* ordered SnS<sub>0.25</sub>Se<sub>1.75</sub> (Pm): PBE+D3(BJ) (remark: doubtful) conduction-band effective mass 0.27 m_e
* WMo3S2Se6 (Cm), -3% biaxial strain in the (100) plane: GFN1-xTB (tight binding) (remark: doubtful: it relaxed to a cell whose proportions differ from the given one's by over 8%) conduction-band effective mass 0.73 m_e